HfAl (space group Cmcm), Cl at a vacancy of Al near Al on Hf's site by r2SCAN + defect scattering theory (remark: not checked against measurements) => direction-averaged residual resistivity per atomic percent in the dilute limit 53.1 μΩ cm per at.%, a-axis residual resistivity per atomic percent in the dilute limit 23.5 μΩ cm per at.%, Δρ0,b/c in the dilute limit 68.7 μΩ cm per at.%, specific residual resistivity along the c axis (dilute limit) 67.2 μΩ cm per at.%